Simulation summary

formula; system; functional; remark; shortest bond length between an S atom of the adsorbate and an Si atom of the surface [Å]; largest S-C bond length change, adsorbed minus free molecule [Å]; largest S-H bond length change, adsorbed minus free molecule [Å]
EtSH adsorbed on bare 4H-SiC(11-20); molecular adsorbate, areal density 0.93 nm⁻²; r²SCAN+rVV10; at best metastable, as a reacted form is lower in r2SCAN+rVV10; 2.34; 0.013; 0.010